Computed values

- hafnium ditelluride (HfTe2) (space group P-3m1, No. 164), 2D slab, 2 layers: DFT-r2SCAN vacuum work function 4.8 eV
- HfZrN2 (space group P-3m1): SevenNet-0 (machine-learned potential) compression modulus 270 GPa
- Ca3Ga8 (space group C2/m, No. 12), Sn_Ga (site 2 of 4), 1 in 24: DFT-r2SCAN density of states within about 0.4 eV of the Fermi energy 0.278 states/eV per atom
- In2NAs (space group Pmn2_1, No. 31): DFT-PBE atomic volume 22 Å^3/atom